Computed values

| Compound | Symmetry | System | Method | Result |
|---|---|---|---|---|
| ZrSi5N8 | I-4, no. 82 | +1.6% uniaxial strain along [100], other dimensions held | PET-OMAD-S (machine-learned potential) | strain energy per atom 2.228 meV/atom; σ (uniaxial, tension positive) 4.473 GPa |
| Ru2PS2Br | P21, no. 4 | +1.5% biaxial strain in the (001) plane | DFT-LDA | strain energy per atom 8.286 meV/atom; avg. in-plane stress (+ = tension) 5.519 GPa |